Within r2SCAN+rVV10, the etch step (*NH)(*O)2SiF + H2O(g) → (*O)2SiF(OH)···*NH2 (H2O adding across the Si-N back bond; NH in place of one of the site's O neighbours) on α-cristobalite SiO2(101) with 4.9 single silanols per nm² (1.63 nm² cell) is found to have an atomic charge of the reacting Si atom at the transition state from Bader analysis of 3.34 e, an atomic charge of the reacting N atom at the transition state from Bader analysis of -1.86 e, an atomic charge of the reacting O atom at the transition state from Bader analysis of -1.31 e and an atomic charge of the reacting H atom at the transition state from Bader analysis of 0.57 e.